Calculated properties

matlockite (PbFCl), indium replacing lead, under -1.5% of biaxial strain in the (001) plane, 12.5% In; DFT-LDA (remark: doubtful: it relaxed to a cell whose proportions differ from the given one's by over 8%); net spin moment of the cell 1 μB; largest spin moment on one atom 0.673 μB
Ga3AlP4 (Pmm2), neutral Ga vacancy (site 2 of 2), 32-atom cell; DFT (PBE) (remark: doubtful: the moment doesn't fit the electron count, so bands are partly filled on this k-mesh); net spin moment of the cell 1.861 μB; largest spin moment on one atom 0.136 μB
indium gallium aluminum oxide InGa2AlO6 (R3), neutral indium vacancy, 40-atom cell; PBEsol+D3; net spin moment of the cell 2.999 μB; largest spin moment on one atom 0.304 μB
gallium aluminum phosphide GaAlP2 (P3m1), neutral gallium vacancy, 36-atom cell; PBE0 (remark: doubtful); net spin moment of the cell 3 μB
In6PAs5 (P3m1), neutral indium vacancy (site 1 of 6), 36-atom cell; PBE0 (remark: doubtful); net spin moment of the cell 0.000 μB; largest spin moment on one atom 0.000 μB
lithium lanthanum copper oxide LiLa4CuO8 (Cmmm), neutral interstitial fluorine atom, 28-atom cell; LDA+U; net spin moment of the cell 1 μB; largest spin moment on one atom 0.141 μB
rhombohedral BiFeO3 (R3c), Ge substituting for Bi, 1 in 6; AM05 (remark: doubtful); net spin moment of the cell 0.214 μB; largest spin moment on one atom 3.647 μB
MoSSe (P-6m2), P substituting for Se, 1 in 8; r2SCAN meta-GGA (remark: doubtful); net spin moment of the cell 0.124 μB; largest spin moment on one atom 0.020 μB
Al4TeSeS2 (P3m1), neutral Al vacancy (site 2 of 4), 32-atom cell; HSE06 hybrid DFT (remark: doubtful); net spin moment of the cell 0.998 μB
Ga4PAs2Sb (I-4), tin replacing antimony, 1 in 4; r2SCAN meta-GGA (remark: doubtful); net spin moment of the cell 0.260 μB; largest spin moment on one atom 0.065 μB
AgAuO (Cmme), Ni substituting for Au, 1 in 8; B3LYP; net spin moment of the cell 1 μB; largest spin moment on one atom 0.929 μB
CsCNS (Pnma), boron replacing carbon, 25% B; SCAN; net spin moment of the cell 1 μB; largest spin moment on one atom 0.459 μB
In2Ga3N5 (R3m), Sn substituting for In (site 1 of 2), 25% Sn; DFT (PBEsol) (remark: doubtful); net spin moment of the cell 0.102 μB; largest spin moment on one atom 0.013 μB
NbSe2Br2, Ti substituting for Nb in a sheet, 1 in 6; DFT (PBEsol); net spin moment of the cell 1 μB; largest spin moment on one atom 0.349 μB
magnesium cadmium zinc oxide MgCdZnO3 (P3m1), lithium replacing zinc, 1 in 4; DFT (PBE); net spin moment of the cell 1 μB; largest spin moment on one atom 0.122 μB
Mg5ZnS6 (Cmmm), neutral Mg vacancy (site 3 of 3), 24-atom cell; DFT-LDA (remark: doubtful); net spin moment of the cell 0.015 μB